Calculations on SrZnNF (P4/nmm) with DFT-PBEsol yield a volume of 13.9 Å³/atom.

Calculations on tungsten triselenide (WSe₃) (Pm3̄m) with WC yield a density of states within about 0.2 eV of the Fermi level of 0.731 states/eV per atom.

With RPBE, we obtain for SnGeSi₄O₁₂ (C2) a hole mass (harmonic mean over directions) of 3.617 m_e.

With DFT-PBEsol, we obtain for Zr3N4 (Fd-3m) (remark: doubtful) a static dielectric constant of 110.3. Experiment gives Zr3N4 (amorphous) a static permittivity of 36 (film, grown by atomic layer deposition).

Calculations on Cu3Al5 (Pmm2) with PBE+D3(BJ) yield a density of states within about 0.2 eV of the Fermi level of 0.334 states/eV per atom.

With DFT (r2SCAN), we obtain for LaScAl₂O₆ (P3̄m1) (on the lattice of LaYAl2O6) a calculated band gap of 3.89 eV.

With r2SCAN+rVV10, we obtain for CoNi (R-3m) a density of states within about 0.4 eV of the Fermi level of 0.974 states/eV per atom, a spin polarisation near the Fermi level of -75.59 % and a largest spin moment on one atom of 1.884 μB. Experiment gives CoNi (Fm-3m) an ordered moment of 1.8 μB (for Co, neutron diffraction).

Calculations on Hf2ZrSiO8 (I-4m2) (on the lattice of Hf2TiSiO8) with DFT (r2SCAN) yield a mean distance to the nearest neighbour of 1.811 Å and a mean distance from the Zr site to its 4 nearest neighbours of 1.896 Å.

Calculations on ordered AlP₀.₂₅As₀.₅Sb₀.₂₅ (Pmm2) (+1.6% uniaxial strain along [100]) with rSCAN yield a volume of 23.9 Å³/atom.

With DFT-PBEsol, we obtain for CuAu-I-type GaSb₀.₅As₀.₅ a volume of 25.5 Å³/atom.

Calculations on SrAl₂HfO₆ (P4/mmm) (at 6 GPa) with DFT-PBE yield a volume of 9.9 Å³/atom.

With DFT-PBE, we obtain for wurtzite cadmium(II) selenide (at 6 GPa) a mean electron effective mass of 0.08 m_e. Experiment gives CdSe (P63mc) at ambient pressure an electron mass of 0.13 m_e (mean value).

Calculations on InGaAlP₃ (Imm2) with PBE+D3(BJ) yield a mean electron effective mass of 0.15 m_e.

With DFT (r2SCAN), we obtain for CuAuSn₈ (C222) a volume of 24.7 Å³/atom.

Calculations on A-type gadolinium(III) oxide with DFT-PBEsol yield a density of 8.691 g/cm³, a mean distance to the nearest neighbour of 2.297 Å, a lattice constant a of 3.702 Å, a lattice constant c of 5.834 Å and a mean distance from the Gd site to its first shell of neighbours of 2.316 Å. In the lab, Gd2O3 (phase not stated) shows a density of 7.407 g/cm³ (powder, 288 K, printed as relative density).

Calculations on cadmium metastannate (CdSnO₃) (R32) (on the lattice of ZnSnO3) with vdW-DF-cx yield a hole mass (harmonic mean over directions) of 1.307 m_e.

With SevenNet-l3i5 (machine-learned potential), we obtain for RuCoSi2 (P4/mmm) (-1.5% biaxial strain in the (001) plane) a volume of 12.0 Å³/atom.

Calculations on InGa₃Al₂P₂As₄ (P1) (P1 order with 43% unlike pairs) with DFT-PBEsol yield an energy relative to the P1 order with 50% unlike pairs of 4.353 meV/atom.

Calculations on niobium metal (Nb) (Im3̄m) with DFT-PBE yield a density of states within about 0.2 eV of the Fermi level of 1.469 states/eV per atom and a mean Fermi velocity of 5.747 10⁵ m/s.

Calculations on ThCo₂Sn₂ (P4/nmm) (spins alternating (100) planes) with DFT (r2SCAN) yield a calculated band gap of 0.00 eV.

With rSCAN, we obtain for LuInTa₂O₈ (P2) (-1.5% biaxial strain in the (001) plane) a mean electron effective mass of 2.01 m_e.

With RPBE, we obtain for LaYTi₂O₆ (P4/mmm) a density of states within about 0.2 eV of the Fermi level of 0.407 states/eV per atom.

With MEAM (force field), we obtain for TiCo (Pm-3m) (+1.5% biaxial strain in the (001) plane, other dimensions held) an energy relative to the unstrained cell of 7.001 meV/atom and a mean in-plane stress, positive in tension of 5.818 GPa.

With DFT-PBEsol, we obtain for Ti₄CN₃ (C2/m) a shortest distance from C to its first shell of neighbours of 2.099 Å and a longest distance from C to its first shell of neighbours of 2.107 Å.